We ran PET-MAD-S 1.6 (machine-learned potential) on CCl12Ga7 (space group R-3) and found that its volume is 21.1 Å³ per atom. When C2Cd2W (space group Imm2) is calculated with PBE (remark: doubtful), the density of electronic states g(E) within roughly 0.2 eV on either side of the Fermi level is 0.179 states/eV per atom. We ran PBEsol on Pb3Sn2O7 (space group I4/mmm) (at 10 GPa) and found that its volume is 13.6 Å³ per atom. When an atomically thin sheet of As2Ga3N (using the Ga3P2N cell parameters) is calculated with LDA, the electron affinity (EA) is 3.91 eV. We ran PBE on GaInO6Sc2 (space group R3) ((10-10) biaxial strain, ε = -0.75%) and found that its volume is 11.7 Å³ per atom. When CdMgSSe (space group P3m1) (+1% axial strain in the [1-100] direction) is calculated with HSE06, the computed E_g^dir is 2.142 eV. We ran HSE06@PBE on Pb2Hg2SeTe3 (space group Cm) and found that its computed E_g^dir is 1.197 eV. When C2TaZr (space group P4/mmm) is calculated with PBE, the formation energy is -0.80 eV per atom. We ran PBE on ErZn5 (space group P6/mmm) and found that its spin polarization ratio near the Fermi energy is -72.18 % and its largest atomic spin magnetic moment is 2.433 μB. We ran PBE+U on FeGeNiO4 (space group Pnma) and found that its cell length a is 10.62 Å, its cell length b is 6.157 Å and its c lattice constant is 4.948 Å. We ran RPBE on hafnium germanate (HfGeO4) (space group P-4m2) and found that its electron band mass is 0.23 m0. We ran SevenNet-0 (machine-learned potential) on TiSiO4 (space group P4122) and found that its highest zone-center phonon frequency of the computed cell is 1138 cm^-1 and its energy difference ΔE with respect to the F-43m ordered configuration is 23.43 meV atom⁻¹.